Simulation summary

rev-vdW-DF2 run on CHCHCHCHC* dissociation into CHCHCHC* and CH* on Pt(111) finished: breaking C–C bond length in the transition state = 1.96 Å, absolute value of the transition-state imaginary frequency, frozen slab = 396 cm-1, total net Bader charge of the adsorbed species in the TS geometry = -0.30 e, zero-point energy correction to the forward activation energy = -0.08 eV